Relaxed structures from a DFT study of Ir(EtCp)(CO)2 adsorbed on Ir(111) precovered with 1.9 (EtCp) per nm²

They can include metastable forms and reference structures, such as a clean host or a free molecule. Learned potentials proposed many of the starting structures, and made any amorphous part.

A slab (C30H36Ir151O2), relaxed in rev-vdW-DF2 with the first 100 atoms held:
219
Lattice="13.643 0 0 -6.8215 11.8152 0 0 0 30" pbc="T T F"
Ir 1.364 0.788 6
Ir 4.093 0.788 6
Ir 6.821 0.788 6
Ir 9.55 0.788 6
Ir 12.279 0.788 6
Ir 0 3.151 6
Ir 2.729 3.151 6
Ir 5.457 3.151 6
Ir 8.186 3.151 6
Ir 10.914 3.151 6
Ir -1.364 5.514 6
Ir 1.364 5.514 6
Ir 4.093 5.514 6
Ir 6.822 5.514 6
Ir 9.55 5.514 6
Ir -2.729 7.877 6
Ir 0 7.877 6
Ir 2.729 7.877 6
Ir 5.457 7.877 6
Ir 8.186 7.877 6
Ir -4.093 10.24 6
Ir -1.364 10.24 6
Ir 1.364 10.24 6
Ir 4.093 10.24 6
Ir 6.822 10.24 6
Ir 0 0 8.228
Ir 2.729 0 8.228
Ir 5.457 0 8.228
Ir 8.186 0 8.228
Ir 10.914 0 8.228
Ir -1.364 2.363 8.228
Ir 1.364 2.363 8.228
Ir 4.093 2.363 8.228
Ir 6.822 2.363 8.228
Ir 9.55 2.363 8.228
Ir -2.729 4.726 8.228
Ir 0 4.726 8.228
Ir 2.729 4.726 8.228
Ir 5.457 4.726 8.228
Ir 8.186 4.726 8.228
Ir -4.093 7.089 8.228
Ir -1.364 7.089 8.228
Ir 1.364 7.089 8.228
Ir 4.093 7.089 8.228
Ir 6.821 7.089 8.228
Ir -5.457 9.452 8.228
Ir -2.729 9.452 8.228
Ir 0 9.452 8.228
Ir 2.729 9.452 8.228
Ir 5.457 9.452 8.228
Ir 0 1.575 10.456
Ir 2.729 1.575 10.456
Ir 5.457 1.575 10.456
Ir 8.186 1.575 10.456
Ir 10.914 1.575 10.456
Ir -1.364 3.938 10.456
Ir 1.364 3.938 10.456
Ir 4.093 3.938 10.456
Ir 6.822 3.938 10.456
Ir 9.55 3.938 10.456
Ir -2.729 6.301 10.456
Ir 0 6.301 10.456
Ir 2.729 6.301 10.456
Ir 5.457 6.301 10.456
Ir 8.186 6.301 10.456
Ir -4.093 8.665 10.456
Ir -1.364 8.665 10.456
Ir 1.364 8.665 10.456
Ir 4.093 8.665 10.456
Ir 6.821 8.665 10.456
Ir -5.457 11.027 10.456
Ir -2.729 11.027 10.456
Ir 0 11.027 10.456
Ir 2.729 11.027 10.456
Ir 5.457 11.027 10.456
Ir 1.364 0.788 12.684
Ir 4.093 0.788 12.684
Ir 6.821 0.788 12.684
Ir 9.55 0.788 12.684
Ir 12.279 0.788 12.684
Ir 0 3.151 12.684
Ir 2.729 3.151 12.684
Ir 5.457 3.151 12.684
Ir 8.186 3.151 12.684
Ir 10.914 3.151 12.684
Ir -1.364 5.514 12.684
Ir 1.364 5.514 12.684
Ir 4.093 5.514 12.684
Ir 6.822 5.514 12.684
Ir 9.55 5.514 12.684
Ir -2.729 7.877 12.684
Ir 0 7.877 12.684
Ir 2.729 7.877 12.684
Ir 5.457 7.877 12.684
Ir 8.186 7.877 12.684
Ir -4.093 10.24 12.684
Ir -1.364 10.24 12.684
Ir 1.364 10.24 12.684
Ir 4.093 10.24 12.684
Ir 6.822 10.24 12.684
Ir 2.725 0.014 14.889
Ir 5.454 0.016 14.896
Ir 8.186 0 14.871
Ir 10.926 0.008 14.909
Ir 13.629 0.008 14.905
Ir 1.363 2.343 14.942
Ir 4.09 2.358 14.908
Ir 6.803 2.361 14.908
Ir 9.57 2.356 14.921
Ir 12.28 2.354 14.907
Ir -2.727 4.742 14.895
Ir 0.009 4.733 14.886
Ir 2.745 4.737 14.923
Ir 5.449 4.742 14.931
Ir 8.177 4.739 14.898
Ir -4.091 7.084 14.908
Ir -1.365 7.075 14.907
Ir 1.38 7.088 14.924
Ir 4.085 7.086 14.926
Ir 6.819 7.067 14.948
Ir -2.736 9.446 14.897
Ir 0.011 9.441 14.901
Ir 2.712 9.44 14.884
Ir 5.462 9.446 14.896
Ir 8.182 9.441 14.902
Ir 1.347 3.944 17.025
Ir 6.849 3.92 17.049
Ir 9.544 3.922 17.034
Ir -1.364 3.971 17.037
Ir -1.353 8.7 17.029
Ir 4.077 8.741 17.029
Ir -5.455 11.003 17.044
Ir -2.731 11.001 17.033
Ir 2.69 11.012 17.049
Ir 8.183 1.564 17.06
Ir 4.09 3.906 17.129
Ir 0.017 6.319 17.132
Ir 6.802 8.701 17.058
Ir 0.02 11.024 17.05
Ir 5.448 11.021 17.14
Ir 2.725 1.542 17.247
Ir 0 1.597 17.241
Ir -2.7 6.313 17.244
Ir -4.099 8.702 17.151
Ir 1.352 8.691 17.236
Ir 5.507 1.542 17.29
Ir 10.854 1.589 17.309
Ir 2.694 6.253 17.301
Ir 5.48 6.26 17.293
Ir 8.199 6.296 17.26
C 0.563 6.693 19.125
C -0.173 0.74 19.24
C 2.908 2.337 19.249
C 4.053 3.291 19.182
C -2.87 7.255 19.23
C -4.091 8.124 19.206
C 5.463 11.65 19.182
C 11.091 0.734 19.345
C 3.412 0.993 19.28
C 4.905 1.041 19.336
C -0.614 2.108 19.274
C 11.545 2.1 19.309
C 5.272 2.435 19.28
C 8.916 5.8 19.308
C -3.242 5.867 19.296
C 1.832 5.912 19.34
C 5.514 5.975 19.256
C 8.416 7.145 19.254
Ir 4.135 7.52 19.293
C 1.041 8.138 19.296
H 1.715 4.831 19.503
H -1.924 7.647 19.61
H 2.537 11.286 19.623
H 2.87 0.148 19.705
H 0.776 0.395 19.652
H 1.957 2.626 19.696
H 6.202 2.83 19.694
H -0.054 2.934 19.714
H 8.369 4.966 19.747
H -2.623 5.09 19.748
H 7.467 7.451 19.691
H 0.288 8.845 19.678
H 8.489 1.857 19.761
H 10.99 2.921 19.762
H 4.004 4.161 19.838
H -0.262 6.397 19.804
H -1.449 10.804 19.755
H 5.494 10.766 19.823
H 6.738 0.086 19.895
H -5.072 9.837 20.039
O 6.027 5.341 20.125
H -3.301 9.925 20.053
C -1.158 11.807 20.112
C 9.914 0.261 20.17
C 2.234 8.037 20.22
C -4.154 9.25 20.226
C 2.582 6.633 20.422
C 8.966 1.362 20.628
C 5.098 8.423 20.576
H 2.347 8.787 21.008
H 3.527 11.572 21.056
H 9.496 2.132 21.21
H 8.176 0.953 21.271
O 5.746 9.01 21.353
C 5.405 0.113 21.62
H 3.256 4.955 21.575
C 2.785 5.937 21.749
C -4.14 8.745 21.675
H 8.642 8.091 21.879
H -3.222 8.175 21.889
H -2.485 11.803 21.854
H 5.717 1.098 21.998
H 1.77 5.715 22.139
H -0.861 11.156 22.173
H -4.186 9.586 22.382
H 4.637 6.766 22.538
C 3.576 6.694 22.811
H 3.19 7.714 22.96
H 3.512 6.172 23.776

A slab (C30H36Ir151O2), relaxed in rev-vdW-DF2 with the first 100 atoms held:
219
Lattice="13.643 0 0 -6.8215 11.8152 0 0 0 30" pbc="T T F"
Ir 1.364 0.788 6
Ir 4.093 0.788 6
Ir 6.821 0.788 6
Ir 9.55 0.788 6
Ir 12.279 0.788 6
Ir 0 3.151 6
Ir 2.729 3.151 6
Ir 5.457 3.151 6
Ir 8.186 3.151 6
Ir 10.914 3.151 6
Ir -1.364 5.514 6
Ir 1.364 5.514 6
Ir 4.093 5.514 6
Ir 6.822 5.514 6
Ir 9.55 5.514 6
Ir -2.729 7.877 6
Ir 0 7.877 6
Ir 2.729 7.877 6
Ir 5.457 7.877 6
Ir 8.186 7.877 6
Ir -4.093 10.24 6
Ir -1.364 10.24 6
Ir 1.364 10.24 6
Ir 4.093 10.24 6
Ir 6.822 10.24 6
Ir 0 0 8.228
Ir 2.729 0 8.228
Ir 5.457 0 8.228
Ir 8.186 0 8.228
Ir 10.914 0 8.228
Ir -1.364 2.363 8.228
Ir 1.364 2.363 8.228
Ir 4.093 2.363 8.228
Ir 6.822 2.363 8.228
Ir 9.55 2.363 8.228
Ir -2.729 4.726 8.228
Ir 0 4.726 8.228
Ir 2.729 4.726 8.228
Ir 5.457 4.726 8.228
Ir 8.186 4.726 8.228
Ir -4.093 7.089 8.228
Ir -1.364 7.089 8.228
Ir 1.364 7.089 8.228
Ir 4.093 7.089 8.228
Ir 6.821 7.089 8.228
Ir -5.457 9.452 8.228
Ir -2.729 9.452 8.228
Ir 0 9.452 8.228
Ir 2.729 9.452 8.228
Ir 5.457 9.452 8.228
Ir 0 1.575 10.456
Ir 2.729 1.575 10.456
Ir 5.457 1.575 10.456
Ir 8.186 1.575 10.456
Ir 10.914 1.575 10.456
Ir -1.364 3.938 10.456
Ir 1.364 3.938 10.456
Ir 4.093 3.938 10.456
Ir 6.822 3.938 10.456
Ir 9.55 3.938 10.456
Ir -2.729 6.301 10.456
Ir 0 6.301 10.456
Ir 2.729 6.301 10.456
Ir 5.457 6.301 10.456
Ir 8.186 6.301 10.456
Ir -4.093 8.665 10.456
Ir -1.364 8.665 10.456
Ir 1.364 8.665 10.456
Ir 4.093 8.665 10.456
Ir 6.821 8.665 10.456
Ir -5.457 11.027 10.456
Ir -2.729 11.027 10.456
Ir 0 11.027 10.456
Ir 2.729 11.027 10.456
Ir 5.457 11.027 10.456
Ir 1.364 0.788 12.684
Ir 4.093 0.788 12.684
Ir 6.821 0.788 12.684
Ir 9.55 0.788 12.684
Ir 12.279 0.788 12.684
Ir 0 3.151 12.684
Ir 2.729 3.151 12.684
Ir 5.457 3.151 12.684
Ir 8.186 3.151 12.684
Ir 10.914 3.151 12.684
Ir -1.364 5.514 12.684
Ir 1.364 5.514 12.684
Ir 4.093 5.514 12.684
Ir 6.822 5.514 12.684
Ir 9.55 5.514 12.684
Ir -2.729 7.877 12.684
Ir 0 7.877 12.684
Ir 2.729 7.877 12.684
Ir 5.457 7.877 12.684
Ir 8.186 7.877 12.684
Ir -4.093 10.24 12.684
Ir -1.364 10.24 12.684
Ir 1.364 10.24 12.684
Ir 4.093 10.24 12.684
Ir 6.822 10.24 12.684
Ir -0.002 0.008 14.896
Ir 2.733 0.01 14.897
Ir 8.178 0.004 14.908
Ir -1.349 2.345 14.908
Ir 1.37 2.353 14.908
Ir 4.093 2.356 14.915
Ir 6.835 2.377 14.93
Ir 9.53 2.37 14.912
Ir 0.015 4.718 14.888
Ir 2.725 4.731 14.922
Ir 5.466 4.728 14.924
Ir 8.179 4.73 14.888
Ir 10.912 4.725 14.903
Ir -4.076 7.097 14.921
Ir -1.374 7.089 14.906
Ir 1.384 7.08 14.907
Ir 4.082 7.09 14.903
Ir 6.797 7.086 14.871
Ir -5.442 9.446 14.915
Ir -2.726 9.439 14.907
Ir 5.428 9.447 14.911
Ir -0.008 9.461 14.929
Ir 2.723 9.453 14.908
Ir -1.338 11.803 14.92
Ir 4.088 11.812 14.884
Ir 10.932 1.579 17.037
Ir 4.116 3.912 17.039
Ir -1.37 3.952 17.037
Ir 0.004 6.274 17.044
Ir 1.329 8.646 17.032
Ir 6.818 8.678 17.027
Ir -5.466 11.012 17.037
Ir -2.721 11.031 17.045
Ir 5.447 1.583 17.053
Ir 9.595 3.917 17.063
Ir 5.458 6.339 17.115
Ir 8.159 6.361 17.058
Ir 2.751 11.042 17.093
Ir 5.444 11.041 17.062
Ir 1.351 3.929 17.156
Ir -2.701 6.277 17.183
Ir -1.382 8.626 17.161
Ir 2.754 1.55 17.264
Ir -0.037 1.564 17.309
Ir 8.191 1.591 17.257
Ir 6.832 3.976 17.322
Ir 2.705 6.285 17.272
Ir -4.163 8.679 17.318
Ir 4.074 8.7 17.275
Ir -0.018 11.012 17.334
C 8.972 0.99 19.233
C 1.403 3.302 19.198
Ir 8.663 5.044 19.223
C 4.987 6.664 19.174
C -2.013 8.227 19.168
C 2.359 11.336 19.153
C 0.644 1.037 19.318
C 2.13 1.022 19.293
C 7.572 1.268 19.318
C 0.198 2.408 19.333
C 2.587 2.387 19.264
C 6.757 4.224 19.27
C 3.658 5.99 19.253
C -2.472 6.776 19.251
C 2.601 6.97 19.336
C 4.69 8.122 19.264
C 3.27 8.302 19.299
C -3.28 9.001 19.264
C 0.986 10.747 19.278
C 0.006 11.796 19.392
C -4.4 8.144 19.524
H 9.745 1.662 19.608
H -3.288 10.052 19.563
H 2.694 0.2 19.735
H 3.545 2.709 19.683
H -1.407 3.803 19.692
H 3.578 4.978 19.651
H -1.757 6.086 19.718
H 5.39 8.832 19.702
H 7.655 9.568 19.743
H 0.816 9.757 19.706
H 0.073 0.222 19.769
H 7.163 2.142 19.809
H 0.771 5.936 19.838
H 5.777 6.289 19.828
H 2.793 9.151 19.772
H 3.173 10.942 19.773
H 1.43 4.168 19.868
C -3.864 6.772 19.862
H 0.673 7.679 19.91
H -1.207 8.528 19.859
H 4.864 0.624 19.956
H 11.839 2.115 20.022
C -1.002 2.864 20.12
C 1.333 6.83 20.147
H 7.219 7.894 20.138
O 6.03 4.029 20.203
C 8.014 8.648 20.235
H -1.629 10.718 20.242
C -1.193 11.723 20.301
C 9.211 4.108 20.729
H -3.809 6.69 20.965
C -0.648 3.068 21.601
O 9.576 3.52 21.669
H 0.11 3.855 21.73
C 1.624 6.793 21.653
C 8.276 8.93 21.723
C 6.011 0.213 21.757
H 6.407 1.233 21.866
H 2.245 5.922 21.915
H -4.563 9.672 21.851
H -0.247 2.141 22.038
H 2.164 7.696 21.977
H -0.043 11.325 22.118
H -1.542 3.357 22.171
H 0.688 6.732 22.229
H 7.369 9.329 22.202
H 8.565 8.019 22.267
H 5.132 0.122 22.412

A slab (C30H36Ir151O2), relaxed in rev-vdW-DF2 with the first 100 atoms held:
219
Lattice="13.643 0 0 -6.8215 11.8152 0 0 0 30" pbc="T T F"
Ir 1.364 0.788 6
Ir 4.093 0.788 6
Ir 6.821 0.788 6
Ir 9.55 0.788 6
Ir 12.279 0.788 6
Ir 0 3.151 6
Ir 2.729 3.151 6
Ir 5.457 3.151 6
Ir 8.186 3.151 6
Ir 10.914 3.151 6
Ir -1.364 5.514 6
Ir 1.364 5.514 6
Ir 4.093 5.514 6
Ir 6.822 5.514 6
Ir 9.55 5.514 6
Ir -2.729 7.877 6
Ir 0 7.877 6
Ir 2.729 7.877 6
Ir 5.457 7.877 6
Ir 8.186 7.877 6
Ir -4.093 10.24 6
Ir -1.364 10.24 6
Ir 1.364 10.24 6
Ir 4.093 10.24 6
Ir 6.822 10.24 6
Ir 0 0 8.228
Ir 2.729 0 8.228
Ir 5.457 0 8.228
Ir 8.186 0 8.228
Ir 10.914 0 8.228
Ir -1.364 2.363 8.228
Ir 1.364 2.363 8.228
Ir 4.093 2.363 8.228
Ir 6.822 2.363 8.228
Ir 9.55 2.363 8.228
Ir -2.729 4.726 8.228
Ir 0 4.726 8.228
Ir 2.729 4.726 8.228
Ir 5.457 4.726 8.228
Ir 8.186 4.726 8.228
Ir -4.093 7.089 8.228
Ir -1.364 7.089 8.228
Ir 1.364 7.089 8.228
Ir 4.093 7.089 8.228
Ir 6.821 7.089 8.228
Ir -5.457 9.452 8.228
Ir -2.729 9.452 8.228
Ir 0 9.452 8.228
Ir 2.729 9.452 8.228
Ir 5.457 9.452 8.228
Ir 0 1.575 10.456
Ir 2.729 1.575 10.456
Ir 5.457 1.575 10.456
Ir 8.186 1.575 10.456
Ir 10.914 1.575 10.456
Ir -1.364 3.938 10.456
Ir 1.364 3.938 10.456
Ir 4.093 3.938 10.456
Ir 6.822 3.938 10.456
Ir 9.55 3.938 10.456
Ir -2.729 6.301 10.456
Ir 0 6.301 10.456
Ir 2.729 6.301 10.456
Ir 5.457 6.301 10.456
Ir 8.186 6.301 10.456
Ir -4.093 8.665 10.456
Ir -1.364 8.665 10.456
Ir 1.364 8.665 10.456
Ir 4.093 8.665 10.456
Ir 6.821 8.665 10.456
Ir -5.457 11.027 10.456
Ir -2.729 11.027 10.456
Ir 0 11.027 10.456
Ir 2.729 11.027 10.456
Ir 5.457 11.027 10.456
Ir 1.364 0.788 12.684
Ir 4.093 0.788 12.684
Ir 6.821 0.788 12.684
Ir 9.55 0.788 12.684
Ir 12.279 0.788 12.684
Ir 0 3.151 12.684
Ir 2.729 3.151 12.684
Ir 5.457 3.151 12.684
Ir 8.186 3.151 12.684
Ir 10.914 3.151 12.684
Ir -1.364 5.514 12.684
Ir 1.364 5.514 12.684
Ir 4.093 5.514 12.684
Ir 6.822 5.514 12.684
Ir 9.55 5.514 12.684
Ir -2.729 7.877 12.684
Ir 0 7.877 12.684
Ir 2.729 7.877 12.684
Ir 5.457 7.877 12.684
Ir 8.186 7.877 12.684
Ir -4.093 10.24 12.684
Ir -1.364 10.24 12.684
Ir 1.364 10.24 12.684
Ir 4.093 10.24 12.684
Ir 6.822 10.24 12.684
Ir 2.738 0.005 14.917
Ir 10.917 0.004 14.932
Ir 12.259 2.348 14.9
Ir 1.37 2.367 14.91
Ir 4.084 2.372 14.899
Ir 6.827 2.36 14.883
Ir 9.555 2.365 14.901
Ir 0.006 4.711 14.92
Ir 2.726 4.713 14.896
Ir 5.442 4.716 14.914
Ir 8.2 4.729 14.896
Ir 10.9 4.717 14.907
Ir -4.087 7.094 14.883
Ir -1.36 7.112 14.902
Ir 1.364 7.101 14.892
Ir 4.096 7.109 14.892
Ir 6.824 7.112 14.892
Ir 2.728 9.439 14.937
Ir 8.183 9.443 14.922
Ir -2.723 9.458 14.923
Ir -0.009 9.45 14.917
Ir 5.458 9.45 14.912
Ir -1.386 11.793 14.92
Ir 1.379 11.811 14.893
Ir 6.818 11.807 14.908
Ir 5.476 1.58 17.038
Ir -1.359 3.946 17.048
Ir 6.811 3.967 17.033
Ir -0.027 6.287 17.048
Ir 2.737 6.301 17.027
Ir 5.477 6.286 17.027
Ir 8.198 6.308 17.044
Ir 2.703 11.026 17.048
Ir -5.465 11.069 17.038
Ir -0.016 11.09 17.04
Ir -0.026 1.568 17.055
Ir 2.732 1.596 17.121
Ir 8.163 1.575 17.109
Ir -2.729 6.305 17.055
Ir -4.071 8.633 17.112
Ir 1.323 3.961 17.247
Ir 1.388 8.581 17.221
Ir 4.097 8.659 17.249
Ir 5.483 11.043 17.151
Ir 10.92 1.584 17.337
Ir 4.138 3.962 17.284
Ir 9.534 3.975 17.27
Ir 6.845 8.646 17.299
Ir -2.721 11.062 17.309
Ir -1.404 8.622 17.368
C -3.713 8.999 19.148
C 8.553 1.889 19.161
C 2.788 2.19 19.173
C 1.577 3.047 19.239
C 8.743 3.369 19.243
C 1.395 8.252 19.181
C 5.485 10.43 19.197
C -3.754 10.489 19.165
C 9.926 1.318 19.278
C 3.948 3.143 19.303
C 10.144 3.667 19.327
C 1.942 4.431 19.286
C 3.427 4.488 19.292
C 6.17 8.117 19.348
C 4.681 8.176 19.298
C 6.638 9.479 19.291
C 4.28 9.553 19.258
Ir 0.274 9.913 19.295
C 10.896 2.377 19.402
C -2.261 8.636 19.411
H -4.671 11.056 19.378
H -2.574 6.531 19.534
C -2.454 11.013 19.486
H 5.658 1.878 19.64
H 0.644 2.651 19.62
H 7.966 4.037 19.619
H 10.08 0.332 19.718
H 1.343 5.222 19.736
H 4.064 7.395 19.742
H 3.329 9.907 19.652
H 2.785 1.31 19.829
H 7.77 1.442 19.782
H 10.55 4.566 19.794
H 3.959 5.322 19.753
H 6.367 6.043 19.837
H 7.895 6.912 19.839
H -4.451 8.477 19.773
H 7.57 9.787 19.761
H 4.515 0.193 19.898
H 5.928 3.591 19.943
H 5.504 11.299 19.867
O 1.771 7.513 20.044
C -1.639 9.869 20.032
H 12.725 1.475 20.102
C 5.191 2.783 20.075
H -0.985 7.03 20.109
C 6.833 7.002 20.125
C -2.051 7.311 20.129
H -0.999 3.247 20.241
C 12.062 2.318 20.353
C 0.988 10.767 20.762
H -1.657 9.881 21.137
C 4.907 2.572 21.569
C 6.699 7.22 21.639
C -2.565 7.277 21.574
H -3.628 7.556 21.641
H 4.187 1.757 21.735
O 1.456 11.334 21.673
C 11.579 2.195 21.806
H 5.642 7.295 21.938
H 11.019 1.26 21.961
H 4.489 3.485 22.021
H -2.459 6.264 21.992
H 7.202 8.148 21.952
H 5.833 2.316 22.104
H 10.913 3.03 22.072
H 7.15 6.383 22.194
H -1.995 7.959 22.223
H -1.212 2.207 22.501

A slab (C30H36Ir151O2), relaxed in rev-vdW-DF2 with the first 100 atoms held:
219
Lattice="13.643 0 0 -6.8215 11.8152 0 0 0 30" pbc="T T F"
Ir 1.364 0.788 6
Ir 4.093 0.788 6
Ir 6.821 0.788 6
Ir 9.55 0.788 6
Ir 12.279 0.788 6
Ir 0 3.151 6
Ir 2.729 3.151 6
Ir 5.457 3.151 6
Ir 8.186 3.151 6
Ir 10.914 3.151 6
Ir -1.364 5.514 6
Ir 1.364 5.514 6
Ir 4.093 5.514 6
Ir 6.822 5.514 6
Ir 9.55 5.514 6
Ir -2.729 7.877 6
Ir 0 7.877 6
Ir 2.729 7.877 6
Ir 5.457 7.877 6
Ir 8.186 7.877 6
Ir -4.093 10.24 6
Ir -1.364 10.24 6
Ir 1.364 10.24 6
Ir 4.093 10.24 6
Ir 6.822 10.24 6
Ir 0 0 8.228
Ir 2.729 0 8.228
Ir 5.457 0 8.228
Ir 8.186 0 8.228
Ir 10.914 0 8.228
Ir -1.364 2.363 8.228
Ir 1.364 2.363 8.228
Ir 4.093 2.363 8.228
Ir 6.822 2.363 8.228
Ir 9.55 2.363 8.228
Ir -2.729 4.726 8.228
Ir 0 4.726 8.228
Ir 2.729 4.726 8.228
Ir 5.457 4.726 8.228
Ir 8.186 4.726 8.228
Ir -4.093 7.089 8.228
Ir -1.364 7.089 8.228
Ir 1.364 7.089 8.228
Ir 4.093 7.089 8.228
Ir 6.821 7.089 8.228
Ir -5.457 9.452 8.228
Ir -2.729 9.452 8.228
Ir 0 9.452 8.228
Ir 2.729 9.452 8.228
Ir 5.457 9.452 8.228
Ir 0 1.575 10.456
Ir 2.729 1.575 10.456
Ir 5.457 1.575 10.456
Ir 8.186 1.575 10.456
Ir 10.914 1.575 10.456
Ir -1.364 3.938 10.456
Ir 1.364 3.938 10.456
Ir 4.093 3.938 10.456
Ir 6.822 3.938 10.456
Ir 9.55 3.938 10.456
Ir -2.729 6.301 10.456
Ir 0 6.301 10.456
Ir 2.729 6.301 10.456
Ir 5.457 6.301 10.456
Ir 8.186 6.301 10.456
Ir -4.093 8.665 10.456
Ir -1.364 8.665 10.456
Ir 1.364 8.665 10.456
Ir 4.093 8.665 10.456
Ir 6.821 8.665 10.456
Ir -5.457 11.027 10.456
Ir -2.729 11.027 10.456
Ir 0 11.027 10.456
Ir 2.729 11.027 10.456
Ir 5.457 11.027 10.456
Ir 1.364 0.788 12.684
Ir 4.093 0.788 12.684
Ir 6.821 0.788 12.684
Ir 9.55 0.788 12.684
Ir 12.279 0.788 12.684
Ir 0 3.151 12.684
Ir 2.729 3.151 12.684
Ir 5.457 3.151 12.684
Ir 8.186 3.151 12.684
Ir 10.914 3.151 12.684
Ir -1.364 5.514 12.684
Ir 1.364 5.514 12.684
Ir 4.093 5.514 12.684
Ir 6.822 5.514 12.684
Ir 9.55 5.514 12.684
Ir -2.729 7.877 12.684
Ir 0 7.877 12.684
Ir 2.729 7.877 12.684
Ir 5.457 7.877 12.684
Ir 8.186 7.877 12.684
Ir -4.093 10.24 12.684
Ir -1.364 10.24 12.684
Ir 1.364 10.24 12.684
Ir 4.093 10.24 12.684
Ir 6.822 10.24 12.684
Ir 0.002 0.006 14.885
Ir 2.729 0.018 14.89
Ir 5.455 0.021 14.902
Ir 8.184 0.002 14.869
Ir 10.909 0.011 14.894
Ir 1.363 2.356 14.922
Ir 4.09 2.362 14.906
Ir 6.805 2.364 14.912
Ir 9.57 2.36 14.906
Ir 12.274 2.365 14.906
Ir -2.709 4.72 14.916
Ir -0.015 4.725 14.924
Ir 2.738 4.736 14.926
Ir 5.449 4.746 14.931
Ir 8.179 4.746 14.925
Ir -4.091 7.088 14.909
Ir -1.362 7.075 14.902
Ir 1.372 7.083 14.931
Ir 4.082 7.081 14.923
Ir 6.829 7.069 14.938
Ir -5.439 9.43 14.915
Ir 0.01 9.438 14.902
Ir 2.703 9.437 14.876
Ir 5.468 9.444 14.885
Ir -2.739 9.452 14.902
Ir 1.349 3.934 17.023
Ir 9.528 3.921 17.033
Ir -1.353 8.703 17.027
Ir 4.078 8.749 17.004
Ir -5.477 11.025 17.048
Ir -2.727 11.021 17.034
Ir 5.459 10.997 17.035
Ir -0.004 1.538 17.12
Ir 8.176 1.55 17.051
Ir 4.083 3.917 17.116
Ir 6.854 3.929 17.061
Ir -2.711 6.298 17.094
Ir 0.007 6.335 17.135
Ir 6.797 8.696 17.055
Ir 0.022 11.033 17.052
Ir 2.697 11.012 17.058
Ir 1.344 8.696 17.245
Ir 2.71 1.54 17.254
Ir 10.868 1.525 17.27
Ir 5.498 1.553 17.3
Ir -1.384 3.92 17.313
Ir 2.686 6.255 17.295
Ir 5.473 6.268 17.298
Ir 8.199 6.309 17.315
Ir -4.075 8.716 17.271
C 0.552 6.697 19.129
C 11.81 1.131 19.247
C -0.484 1.761 19.176
C 2.886 2.409 19.24
C 4.038 3.349 19.171
C -3.089 6.588 19.153
C -3.216 8.066 19.224
C 3.379 1.063 19.29
C 10.781 2.136 19.349
C 5.251 2.488 19.279
C -0.743 3.234 19.286
C 11.48 3.457 19.331
C 5.455 6.025 19.273
C 9.153 6.071 19.29
C 8.256 7.189 19.345
Ir 4.092 7.58 19.265
C 1.008 8.147 19.299
C 4.876 1.098 19.353
C 1.835 5.936 19.351
C -4.598 8.45 19.356
H 1.755 4.855 19.517
H 11.678 0.11 19.614
H -2.395 8.688 19.593
H 2.814 0.248 19.737
H 1.932 2.708 19.674
H 6.182 2.882 19.692
H 8.92 5.101 19.733
H 0.243 8.843 19.675
H 0.294 1.319 19.812
H 8.74 2.647 19.802
H -0.029 3.914 19.753
H 3.989 4.223 19.818
H 11.027 4.312 19.825
H -2.3 6.149 19.775
H -0.273 6.403 19.811
H -1.46 10.873 19.814
H 9.123 0.928 19.945
H 7.299 7.164 19.852
H 7.628 9.98 19.911
H 6.71 0.183 19.975
C 9.514 1.939 20.149
H -4.306 10.41 20.09
C 5.63 0.071 20.163
O 5.949 5.385 20.15
C 2.199 8.068 20.221
C -5.031 9.598 20.228
C 2.573 6.674 20.429
C 4.925 8.725 20.445
H 2.31 8.83 20.997
O 5.382 9.545 21.14
H 3.327 5.03 21.582
C 5.331 0.211 21.662
C 9.76 2.118 21.654
C -5.058 9.196 21.71
C 2.832 6 21.757
H 4.26 0.069 21.875
H 10.127 3.13 21.886
H 7.877 8.375 21.894
H 5.617 1.209 22.029
H 10.506 1.396 22.019
H -4.061 8.868 22.044
H 8.829 1.962 22.219
H 1.839 5.755 22.186
H -0.931 11.276 22.241
H -5.369 10.046 22.334
H 4.676 6.93 22.44
C 3.638 6.8 22.776
H 3.206 7.797 22.947
H 3.656 6.276 23.742
